DFT results

an extra Sn atom in organosilicate glass (SiCOH) with two methyl groups to three Si, charge +1, Fermi level at mid-gap, mean over cells' lowest sites by r2SCAN+rVV10 on r2SCAN geometries (remark: not checked against measurements; the glass is a bond-switching model) => solution energy (against bulk Sn) 2.34 eV, solution energy (against a free Sn atom) -1.05 eV
amorphous In-Ga-O with In:Ga = 1:1, O atom (neighbours Ga at 1.88 Å (which has 4 O), Ga at 1.90 Å (4 O), In at 2.09 Å (5 O); 2.52 Å from the defect) at interstitial H (charge -1; as H on metal; nearest metals Ga at 1.6 Å, In at 1.9 Å, Ga at 2.7 Å, In at 2.9 Å and Ga at 3.0 Å) by LAK ΔSCF on r2SCAN geometries (remark: not checked against measurements; a learned potential made the glass; usually not the lowest form at this charge; without the cell's charged background, about 0.2 eV higher per unit of positive charge) => core-level O 1s binding-energy shift (relative to its element's mean in the defect-free film) 0.22 eV